Simulation summary

When SiBr$_2$/NbSi$_2$(10$\bar{1}$2) (Si-terminated) is calculated with RPBE//rev-vdW-DF2 (remark: the same calculation in rev-vdW-DF2 missed its lab check on binding energies), the harmonic free energy of adsorption at 10 Pa and 200 °C is 0.04 eV, the harmonic free energy of adsorption at 10 Pa and 300 °C is 0.30 eV and the harmonic free energy of adsorption at 10 Pa and 400 °C is 0.56 eV.

When the third intermediate in the aqueous cleavage of the Si-O bond of Si(NH2)2(OH)-OSiH3 (a cluster model of silicon oxynitride) by HF with H3O⁺ (3 further explicit waters, etchant at 1 mol/L, its parts already together, associative path; at this point: adduct) is calculated with ωB97M-V/SMD//B3LYP-D4, the Wiberg index of the scissile Si–O bond to the leaving group is 0.59, the charge of the central Si in Knizia's intrinsic atomic orbital scheme is 1.85 e, the IAO charge on the leaving O is -1.04 e and the Wiberg index of the Si–F bond just formed is 0.51.